Formula	Symmetry	Case	Theory	Result	observed
TiW₂	P3̄m1	-	PBEsol	ρλ perpendicular to the c-axis 6.438 10⁻¹⁶ Ω m²; ρλ figure of merit for c-axis transport 7.190 10⁻¹⁶ Ω m²	-
rock-salt silver chloride	-	+3% biaxial strain in the (110) plane	TASK	calculated bandgap energy 2.3 eV	unstrained AgCl (Fm-3m): band gap = 3.2 eV (indirect)